Computed values

compound  space group  system  theory  remark  surface energy σ [J/m^2]
Ga<sub>5</sub>P<sub>2</sub>AsSb<sub>2</sub>(010)  #44  8.1 Å thin film  r2SCAN+rVV10  -  0.77
ScHfTi<sub>2</sub>Sb<sub>2</sub>(100)  #107  5.9 Å thin film  r2SCAN+SOC  doubtful: it includes the strain energy of another functional's geometry  1.65
TaNiSi  R-3m  (11-20) surface, 3.9 Å film  HSE12s  doubtful: it includes the strain energy of another functional's geometry  2.13
Pb<sub>2</sub>CdSeTe<sub>2</sub>(010)  #44  6.2 Å thin film  DFT-LDA  doubtful: it includes the strain energy of another functional's geometry  0.21
CoNiCu  P4mm  (110) surface, 5.2 Å film  optB88-vdW  doubtful: it includes the strain energy of another functional's geometry  2.56
Ag<sub>2</sub>ZrCl<sub>6</sub>(10-11)  #148  10.9 Å thin film  r2SCAN meta-GGA  doubtful: it includes the strain energy of another functional's geometry  0.10
BaAgBiS3 (barium silver bismuth sulfide)  P2_1/m, #11  (100) slab, film thickness 8.2 Å  HSE12  doubtful: it includes the strain energy of another functional's geometry  0.42
Na<sub>2</sub>PtTe<sub>2</sub>(010)  #36  11.4 Å thin film  r2SCAN+SOC  doubtful: it includes the strain energy of another functional's geometry  0.40
ScTiNi(001)  #62  11.0 Å thin film  HISS  doubtful: it includes the strain energy of another functional's geometry  2.04
Ti<sub>4</sub>SnN<sub>2</sub>O(11-20)  #187  7.6 Å thin film  DFT-LDA  doubtful: it includes the strain energy of another functional's geometry  2.20
CrIr2Rh  I4/mmm  (100) surface, 3.8 Å film  DFT-LDA  doubtful: it includes the strain energy of another functional's geometry  3.64
CoNi<sub>4</sub>Cu(101)  #123  9.6 Å thin film  HSE06 hybrid DFT  doubtful: it includes the strain energy of another functional's geometry  1.25
ZrTiGeSi<sub>3</sub>(100)  #5  4.3 Å thin film  MACE-MPA-0 (machine-learned potential)  -  1.31
Hf<sub>4</sub>AuS<sub>8</sub>(001)  #216  5.2 Å thin film  r2SCAN meta-GGA  doubtful: it includes the strain energy of another functional's geometry  0.55
ilmenite-type ZnSnO3  R-3  (11-20) surface, 5.3 Å film  DFT (PBEsol)  -  1.16
La<sub>2</sub>PdAl<sub>2</sub>(110)  #12  8.4 Å thin film  rev-vdW-DF2  doubtful: it includes the strain energy of another functional's geometry  1.20
RbSb<sub>2</sub>Se<sub>4</sub>(001)  #2  9.3 Å thin film  PBEsol+D3  doubtful: it includes the strain energy of another functional's geometry  0.42
MgTiIrPt  I-4m2  (100) surface, 6.2 Å film  HSE06 hybrid DFT  doubtful: it includes the strain energy of another functional's geometry  2.17
Pt<sub>4</sub>Ni<sub>3</sub>Sn(100)  #139  5.8 Å thin film  r2SCAN meta-GGA  doubtful  1.90
Ta<sub>5</sub>W<sub>4</sub>Cu(110)  #123  9.1 Å thin film  SOGGA  doubtful: it includes the strain energy of another functional's geometry  3.12
BaSbAsO<sub>6</sub>(11-20)  #149  10.3 Å thin film  r2SCAN+rVV10  doubtful: it includes the strain energy of another functional's geometry  1.07
Mg4AgCu  I422  (100) surface, 6.5 Å film  r2SCAN meta-GGA  -  1.05
V<sub>2</sub>ZnN(11-20)  #166  7.1 Å thin film  r2SCAN meta-GGA  -  2.37
Ti3Ir2CuGaAl2  Amm2  (010) surface, 18.6 Å film  PET-MAD-S 1.6 (machine-learned potential)  -  2.39
TaMo2B2  P4/mbm  (100) surface, 12.1 Å film  PET-OMat-S (machine-learned potential)  -  2.77
Mg<sub>2</sub>Pt(101)  #140  14.7 Å thin film  DFT (PBEsol)  -  1.26
Ti<sub>4</sub>CrAlN<sub>2</sub>(11-20)  #187  4.4 Å thin film  r2SCAN meta-GGA  -  2.43
Ti<sub>2</sub>TaAl<sub>3</sub>(010)  #65  17.8 Å thin film  HSE06 hybrid DFT  doubtful: it includes the strain energy of another functional's geometry  1.74
Rb<sub>2</sub>VCl<sub>3</sub>F(100)  #71  10.5 Å thin film  r2SCAN meta-GGA  not the ground state  0.34
MgCd<sub>3</sub>SSe<sub>3</sub>(010)  #8  4.2 Å thin film  r2SCAN meta-GGA  -  0.35
Ti<sub>2</sub>TaNbN<sub>4</sub>(100)  #139  10.8 Å thin film  MACE-MPA-0 (machine-learned potential)  -  1.11
K<sub>2</sub>SbBr<sub>5</sub>(001)  #5  15.7 Å thin film  DFT-LDA  doubtful: it includes the strain energy of another functional's geometry  0.08